Formula; Space group; Functional; Result
tetragonal Ga3Co4Ge; No. 123; PBEsol; compression modulus 193 GPa
rhombohedral AlGeSe; No. 166; LDA; V/N 23.6 Å3/atom